Computed values

formula, case, method, remark, result
one W atom filling a single Si vacancy 2.5 Å beneath the Ni/Si-terminated (111) facet of NiSi, axes b < a < c, rev-vdW-DF2, "a whole plane shifted sideways, so it may depend on the slab's size", vertical position of W above the clean surface's outermost atoms -1.85 Å; W off-centering distance 0.73 Å; minimum W–Ni interatomic distance 2.39 Å; minimum W–Si interatomic distance 2.59 Å; QTAIM charge of W 0.60 e; Δr_max (host atoms) 0.82 Å
single W_Si defect 4.2 Å beneath the Si-terminated TaSi2(10-12) surface, -, rev-vdW-DF2, -, vertical position of W above the clean surface's outermost atoms -3.96 Å; W off-centering distance 0.25 Å; minimum W–Si interatomic distance 2.59 Å; minimum W–Ta interatomic distance 2.63 Å; QTAIM charge of W -0.10 e; Δr_max (host atoms) 0.23 Å
W in place of one Ti atom 2.2 Å below the TiN(100) surface, -, rev-vdW-DF2, -, vertical position of W above the clean surface's outermost atoms -2.14 Å; W off-centering distance 0.06 Å; minimum W–N interatomic distance 2.14 Å; QTAIM charge of W 1.50 e; Δr_max (host atoms) 0.10 Å
tungsten replacing one cobalt atom in the outermost layer of the (110) surface of CoSi2 terminated by cobalt and silicon, -, rev-vdW-DF2, -, vertical position of W above the clean surface's outermost atoms 0.12 Å; W off-centering distance 0.54 Å; minimum W–Si interatomic distance 2.43 Å; QTAIM charge of W -0.02 e; Δr_max (host atoms) 0.89 Å